Simulation summary

## In3AsSb2 in I-4m2
DFT (PBE) results
lattice parameter along the a axis: 4.596 Å
c lattice constant: 19.41 Å
ρ$_{calc}$: 5.372 g/cm^3
mean nearest-neighbour distance: 2.791 Å
minimum nearest-neighbour distance: 2.731 Å

## HfZrSi2O8 in I-4m2
DFT-LDA results
lattice parameter along the a axis: 6.541 Å
c lattice constant: 5.943 Å
ρ$_{calc}$: 5.928 g/cm^3
mean nearest-neighbour distance: 1.706 Å
avg. distance from Si to its 4 NNs: 1.628 Å

## chalcostibite CuSbS$_2$, Zn-for-Cu substitution (ZnCu), x_Zn = 12.5%
DFT (PBE) results
lattice parameter along the a axis: 6.138 Å
b-axis lattice constant: 3.864 Å
c lattice constant: 14.49 Å
doped-site bond distance d$_{avg}$, averaged over the 4 nearest neighbours: 2.365 Å
lattice volume change on a per-atom basis: 0.884 %

## rock salt TiC
DFT (PBEsol) results
lattice parameter along the a axis: 4.295 Å
ρ$_{calc}$: 5.021 g/cm^3
mean nearest-neighbour distance: 2.147 Å
avg. distance from Ti to its 6 NNs: 2.147 Å
expt.: a = 4.318 Å (298 K), density = 4.939 g/cm³ (NaCl type)

## ordered Ga$_{0.5}$In$_{0.5}$Sb in P3m1, Si-for-Sb substitution (SiSb) (next to 3 Ga and 1 In), x_Si = 5.56%
DFT (PBE) results
lattice parameter along the a axis: 4.491 Å
c lattice constant: 7.436 Å
doped-site bond distance d$_{avg}$, averaged over the 4 nearest neighbours: 2.539 Å
lattice volume change on a per-atom basis: -1.562 %

## NaCoCl3 in Cmcm, Pb substituting for Na, 1 in 6
DFT (PBEsol) results
lattice parameter along the a axis: 3.611 Å
c lattice constant: 8.960 Å
doped-site bond distance d$_{avg}$, averaged over the 8 nearest neighbours: 2.944 Å
lattice volume change on a per-atom basis: 1.300 %

## TaMnSi in P31m, As-for-Si substitution (AsSi) (next to 6 Mn and 3 Ta), on 1 of 9 sublattice sites
DFT (PBEsol) results
lattice parameter along the a axis: 6.311 Å
c lattice constant: 3.509 Å
doped-site bond distance d$_{avg}$, averaged over the 9 nearest neighbours: 2.472 Å
lattice volume change on a per-atom basis: 0.477 %

## ZrTe$_2$ in P$\bar{3}$m1
PBE+D3(BJ) results
lattice parameter along the a axis: 3.875 Å
c lattice constant: 6.540 Å
ρ$_{calc}$: 6.762 g/cm^3
mean nearest-neighbour distance: 2.888 Å
mean interlayer distance: 6.540 Å
expt.: a = 3.95 Å (CdI2 type), density = 6.38 g/cm³